With PBEsol with a finer k-mesh on r²SCAN+rVV10 geometries, we obtain for a shorted capacitor of polar (Pca21) HfO2 (001) between Ti-ended TiC(111) electrodes (8 cation planes thick, rock-salt TiC strained to fit the film, abrupt single-domain model, polarization counted from cubic fluorite) (remark: the same calculation in HSE06 missed its lab check; the film became distorted at an interface) an electron barrier (interface that the polarization points away from) of 0.92 eV, an electron barrier (interface that the polarization points toward) of 0.47 eV, a hole barrier (interface that the polarization points away from) of 3.43 eV and a hole barrier (interface that the polarization points toward) of 3.88 eV.
Calculations on a shorted capacitor of wurtzite GaN (0001) between Rh(111) electrodes (8 cation planes thick, fcc Rh strained to fit the film, abrupt single-domain model) with PBEsol in Quantum ESPRESSO on r²SCAN+rVV10 geometries (remark: the same calculation in HSE06 missed its lab check; in GaN, electron barriers came out too high and hole barriers too low) yield an electron barrier (interface that the polarization points away from) of 0.98 eV, an electron barrier (interface that the polarization points toward) of 1.15 eV, a hole barrier (interface that the polarization points away from) of 0.94 eV and a hole barrier (interface that the polarization points toward) of 0.77 eV.
Calculations on a ferroelectric o-phase (Pca21) Hf0.5Zr0.5O2 (001) layer between two grounded Ti-terminated TiN (111) contacts (8 cation planes thick, ordered alloy, rock-salt TiN strained to fit the film, abrupt single-domain model, polarization counted from cubic fluorite, with Y in place of all the outermost cations and 1/2 O removed for each outermost cation at its top interface, polarized away from the top interface) with spin-polarized r²SCAN+rVV10 on geometries relaxed without spin (remark: the same calculation in HSE06 missed its lab check; the film became distorted at an interface) yield an electron barrier (interface that the polarization points away from) of 1.84 eV, an electron barrier (interface that the polarization points toward) of 0.37 eV, a hole barrier (interface that the polarization points away from) of 2.74 eV and a hole barrier (interface that the polarization points toward) of 4.21 eV.
With PBEsol with a finer k-mesh on r²SCAN+rVV10 geometries, we obtain for a ferroelectric o-phase (Pca21) HfO2 (001) layer between two grounded N-terminated HfN (111) contacts (tFE = 8 cation layers, B1-HfN strained to the FE lattice, abrupt monodomain model, P vs. cubic fluorite) (remark: the same calculation in HSE06 missed its lab check; the electrode is strained by up to 5.8%; an electrode reconstructed) an electron barrier (interface that the polarization points away from) of 2.10 eV, an electron barrier (interface that the polarization points toward) of 2.39 eV, a hole barrier (interface that the polarization points away from) of 2.35 eV and a hole barrier (interface that the polarization points toward) of 2.06 eV.
Calculations on a ferroelectric o-phase (Pca21) Hf0.5Zr0.5O2 (001) layer between two grounded Ta-terminated TaN (111) contacts (cation-ordered alloy, 8 cation planes thick, rocksalt TaN coherently strained to the film, sharp interfaces, no domain walls, P with respect to cubic fluorite, hydrogen excess of 1/2 per outermost cation at the upper interface, P toward that interface) with HSE06 band edges on the r²SCAN+rVV10 line-up (remark: this method missed its lab check; an electrode reconstructed) yield an electron barrier (interface that the polarization points away from) of 1.46 eV, an electron barrier (interface that the polarization points toward) of 1.37 eV, a hole barrier (interface that the polarization points away from) of 4.33 eV and a hole barrier (interface that the polarization points toward) of 4.42 eV.
With r²SCAN+rVV10, we obtain for ferroelectric orthorhombic (Pca2_1) Hf0.5Zr0.5O2(001) sandwiched between RuAl(110) electrodes under short-circuit conditions (8 cation planes, ordered alloy, strained CsCl-type RuAl (film lattice), abrupt monodomain, P vs cubic fluorite, +1/2 H per outermost cation at the top interface, P toward the top interface) (remark: the same calculation in HSE06 missed its lab check) an electron barrier (interface that the polarization points away from) of 1.64 eV, an electron barrier (interface that the polarization points toward) of 1.90 eV, a hole barrier (interface that the polarization points away from) of 2.97 eV and a hole barrier (interface that the polarization points toward) of 2.71 eV.
With RPBE on r²SCAN+rVV10 geometries, we obtain for a wurtzite-phase Ga0.67Sc0.33N (0001) layer between two grounded Ta-terminated TaC (111) contacts (8 cation layers thick, ordered alloy with minority cations in zigzag chains, rock-salt TaC strained to match the film, abrupt interfaces, single domain) (remark: the same calculation in HSE06 missed its lab check) an electron barrier (interface that the polarization points away from) of 1.10 eV, an electron barrier (interface that the polarization points toward) of 0.33 eV, a hole barrier (interface that the polarization points away from) of 2.06 eV and a hole barrier (interface that the polarization points toward) of 2.83 eV.
Calculations on ferroelectric t-PbZr0.5Ti0.5O3(001) (P4mm) between (001)-oriented gold plates with no voltage across them (16 cation planes thick, ending in (Zr,Ti)O2 below and PbO above, ordered alloy, fcc Au strained to fit the film, abrupt single-domain model, polarized toward the top interface) with TASK on r²SCAN+rVV10 geometries (remark: the same calculation in HSE06 missed its lab check; sensitive to the k-mesh) yield an electron barrier (interface that the polarization points away from) of 2.35 eV, an electron barrier (interface that the polarization points toward) of 1.04 eV, a hole barrier (interface that the polarization points away from) of 1.08 eV and a hole barrier (interface that the polarization points toward) of 2.38 eV.
With r²SCAN+rVV10, we obtain for a shorted capacitor of wurtzite Al0.67Sc0.33N (0001) between Ti-ended TiN(111) electrodes (8 cation planes thick, ordered alloy with zigzag chains of the rarer cation, rock-salt TiN strained to fit the film, abrupt single-domain model, with Nb in place of the metal of the electrode's first plane at its top interface, polarized away from the top interface) (remark: the same calculation in HSE06 missed its lab check; the electrode is strained by up to 5.6%) an electron barrier (interface that the polarization points away from) of 0.74 eV, an electron barrier (interface that the polarization points toward) of 1.76 eV, a hole barrier (interface that the polarization points away from) of 2.66 eV and a hole barrier (interface that the polarization points toward) of 1.63 eV.
Calculations on the Mo(110)/w-Al0.67Sc0.33N(0001)/Mo(110) capacitor in short circuit (8 cation planes thick, ordered alloy with zigzag chains of the rarer cation, bcc Mo strained to fit the film, abrupt single-domain model, with Ru in place of the metal of the electrode's first plane at its top interface, polarized toward the top interface) with PBEsol on r²SCAN+rVV10 geometries (remark: the same calculation in HSE06 missed its lab check; an electrode reconstructed) yield an electron barrier (interface that the polarization points away from) of 0.82 eV, an electron barrier (interface that the polarization points toward) of 1.08 eV, a hole barrier (interface that the polarization points away from) of 2.03 eV and a hole barrier (interface that the polarization points toward) of 1.78 eV.
With r²SCAN+rVV10, we obtain for a ferroelectric o-phase (Pca21) HfO2 (001) layer between two grounded Zr-terminated ZrB2 (0001) contacts (single-domain film of 8 cation layers, sharp interfaces, ZrB2 (AlB2 structure) strained to the film lattice, P relative to cubic fluorite) (remark: the same calculation in HSE06 missed its lab check) an electron barrier (interface that the polarization points away from) of 1.15 eV, an electron barrier (interface that the polarization points toward) of 0.51 eV, a hole barrier (interface that the polarization points away from) of 3.78 eV and a hole barrier (interface that the polarization points toward) of 4.42 eV.
Calculations on WZ Al0.86B0.14N(0001) between Mo-terminated MoN(0001) plates with no voltage across them (8 cation planes, zigzag-chain ordered alloy of the minority cation, NiAs-type MoN clamped to the film's in-plane lattice parameter, single-domain film) with TASK on r²SCAN+rVV10 geometries (remark: the same calculation in HSE06 missed its lab check; the electrode is strained by up to 6.4%; an interface reacted) yield an electron barrier (interface that the polarization points away from) of 3.06 eV, an electron barrier (interface that the polarization points toward) of 3.25 eV, a hole barrier (interface that the polarization points away from) of 3.07 eV and a hole barrier (interface that the polarization points toward) of 2.88 eV.